Relaxed structures from a DFT study of the aqueous cleavage of the Ti-N bond of TiF3-NHTi(OH)3 (a cluster model of the oxidised surface of a nitride of Ti) by F⁻; 3 further explicit waters

They can include metastable forms and fragments. Learned potentials proposed many of the starting structures.

The reactants' complex (4 F, 10 H, 1 N, 6 O and 2 Ti atoms, charge -1, singlet), relaxed in B3LYP-D4 in a continuum of water:
23
pbc="F F F"
O 0.781 2.869 -2.177
Ti 0.423 1.519 -1.006
O 1.757 1.24 0.138
O -1.137 1.846 -0.218
N 0.144 -0.2 -2.068
Ti -0.034 -2.079 -1.063
F -0.561 -3.819 -1.37
F -1.843 -1.58 -0.995
F 1.583 -2.42 -1.903
F -0.416 -0.942 2.646
O 0.457 -1.883 0.591
O 1.47 0.853 2.736
O -2.394 0.03 1.198
H 1.679 3.181 -2.379
H 1.674 1.1 1.134
H -1.627 1.203 0.392
H 0.918 -0.283 -2.736
H 0.067 -1.502 1.492
H -0.707 -0.061 -2.627
H 0.721 0.196 2.778
H 1.129 1.658 3.154
H -2.379 -0.613 0.461
H -1.705 -0.313 1.824

An intermediate (4 F, 10 H, 1 N, 6 O and 2 Ti atoms, charge -1, singlet), relaxed in B3LYP-D4 in a continuum of water:
23
pbc="F F F"
O 1.243 0.354 -2.118
Ti 0.221 -1.127 -1.568
O 0.562 -2.423 -2.549
O -1.631 -0.796 -1.598
N 0.789 -1.678 0.341
Ti 0.523 -0.476 2.111
F 2.16 0.268 1.694
F 0.319 0.519 3.667
F 1.184 -1.898 3.063
F -1.228 -1.056 2.087
O 1.307 2.544 -0.601
O -2.636 1.138 -0.065
O -0.217 1.103 1.001
H 1.879 0.289 -2.845
H 0.325 -2.573 0.534
H -2.239 -1.351 -2.109
H 1.788 -1.909 0.297
H -1.158 1.143 0.66
H 0.818 3.262 -1.032
H 1.331 1.802 -1.265
H -3.308 0.772 0.53
H 0.354 1.704 0.439
H -2.386 0.391 -0.675

An intermediate (4 F, 10 H, 1 N, 6 O and 2 Ti atoms, charge -1, singlet), relaxed in B3LYP-D4 in a continuum of water:
23
pbc="F F F"
O 1.606 0.98 -1.306
Ti 0.495 -0.569 -1.534
O 1.248 -1.586 -2.608
O -1.231 -1.694 -0.781
N 1.117 -1.196 0.423
Ti 0.509 -0.177 2.187
F 2.238 0.407 2.368
F -0.185 0.89 3.532
F 0.745 -1.655 3.221
F -1.232 -0.691 1.661
O -0.951 0.407 -2.388
O -1.964 1.9 -0.404
O 0.304 1.529 0.938
H 2.57 0.889 -1.343
H 0.865 -2.182 0.545
H -1.425 -1.407 0.143
H 2.141 -1.181 0.412
H -0.602 1.688 0.537
H -0.743 0.867 -3.215
H -2.031 -1.502 -1.297
H -2.726 1.421 -0.045
H 0.922 1.495 0.152
H -1.671 1.369 -1.198

The products' complex (4 F, 10 H, 1 N, 6 O and 2 Ti atoms, charge -1, singlet), relaxed in B3LYP-D4 in a continuum of water:
23
pbc="F F F"
O 0.412 -2.518 -1.691
Ti 0.546 -1.625 -0.046
O 1.699 -2.509 0.735
O 1.769 -0.058 -0.702
N -1.207 -2.691 0.738
Ti 0.149 3.204 -0.081
F 1.287 4.528 0.626
F -1.532 2.262 -0.028
F -0.753 4.552 -1.035
F 0.505 2.216 1.552
O 0 -0.309 1.598
O -1.236 -0.194 -0.991
O 1.044 2.357 -1.227
H -0.239 -2.214 -2.343
H -1.202 -3.68 0.477
H 2.629 0.027 -0.265
H -1.272 -2.651 1.759
H -2.071 -2.286 0.367
H -1.362 0.709 -0.613
H 0.208 0.667 1.564
H -1.121 -0.055 -1.943
H 1.454 0.887 -0.92
H 0.292 -0.619 2.469

The reactants' complex (4 F, 10 H, 1 N, 6 O and 2 Ti atoms, charge -1, singlet), relaxed in B3LYP-D4 in a continuum of water:
23
pbc="F F F"
O -0.647 3.226 -0.511
Ti -0.073 1.859 0.213
O 1.012 2.257 1.691
O -1.731 1.354 1.353
N -0.543 0.064 -0.833
Ti 0.331 -1.751 -0.119
F 1.088 -3.45 -0.208
F -1.393 -2.407 0.018
F 1.938 -1.023 -0.856
F -1.242 -0.39 2.994
O 0.552 -1.249 1.555
O -0.02 -2.32 -2.544
O 1.695 1.565 -0.983
H -2.199 2.094 1.768
H 1.131 3.177 1.97
H -1.569 0.63 2.086
H -0.298 0.175 -1.821
H -0.189 -0.92 2.205
H -1.559 -0.053 -0.818
H -0.955 -2.282 -2.799
H 0.232 -3.248 -2.674
H 2.469 2.079 -0.703
H 1.968 0.611 -0.985

A reactant or product on its own (3 F, 4 H, 1 N, 3 O and 2 Ti atoms, singlet), relaxed in B3LYP-D4 in a continuum of water:
13
pbc="F F F"
O 1.123 1.257 -0.758
Ti 0.406 -0.355 -1.121
O -0.758 -0.428 -2.504
O 1.654 -1.646 -1.383
N -0.569 -0.708 0.527
Ti -0.622 0.448 1.946
F 1.032 0.622 2.633
F -1.73 -0.245 3.158
F -1.2 2.061 1.407
H 0.754 2.136 -0.943
H -1.556 0.119 -2.603
H 2.529 -1.652 -0.96
H -1.063 -1.608 0.599
